First-principles data

compound  space group  theory  net moment [μB/atom]
hafnium diantimonide  Cmcm  r2SCAN+rVV10  0.00